First-principles data

1. Sc2InN3 (001) (Cmcm), 9.1 Å film: r²SCAN EA 2.31 eV
2. Cd2ZnS2Te (010) (Imm2), 4.2 Å film: SG4 EA 3.45 eV
3. Be2HgZn3S6 (100) (C2), 16.7 Å film: DFT-LDA EA 4.13 eV
4. LiAlP2S6 (C2/c), two-dimensional crystal, 2 layers: DFT-LDA EA 3.94 eV
5. Re2SSe2Te (P-1), two-dimensional crystal, 1 layer: rVV10 EA 4.06 eV
6. Cs2MnSnTe4 (Fddd), (001) surface, 12.7 Å film: HSE EA 3.11 eV
7. InAlSe3, neutral vacancy on the selenium sublattice (next to 3 Al) in a sheet, 45-atom cell: r²SCAN (remark: doubtful) EA 5.78 eV
8. RbTlCdSe2 (010) (C2/m), 8.8 Å film: HISS EA 1.94 eV
9. Tl2ZrF6 (10-10) (P-3m1), 21.0 Å film: HSE EA 1.76 eV
10. WSTe, two-dimensional crystal: DFT-LDA EA 4.08 eV
11. ZnPS3, neutral S vacancy (site 2 of 3) in a sheet, 30-atom cell: r²SCAN (remark: doubtful) EA 3.69 eV
12. LaSbP2 (010) (Cm), 15.9 Å film: HSE EA 4.30 eV